First-principles data

[rev-vdW-DF2//r²SCAN+rVV10] a-SiO2 with F at an areal density of 4.1 × 10¹⁴ cm⁻², etch step (*O)3SiF + H2O(g) → (*O)2SiF(OH) + *OH (H2O breaking the Si-O back bond), at the Si that starts bonded to F at 1.56, O at 1.61, O at 1.62 and O at 1.64 Å, whose 1.62 Å bond breaks, 1.45 nm² cell (remark: r2SCAN+rVV10 missed its lab check on barriers; one patch of a glass that a learned potential made; one site of one small amorphous model; the surface is metastable, as it has a lower form): activation barrier (from the adsorbed state) = 1.10 eV, transition-state energy (relative to the separated reactants) = 0.86 eV, reverse barrier = 1.81 eV, overall barrier (largest rise from any state to a later one) = 1.10 eV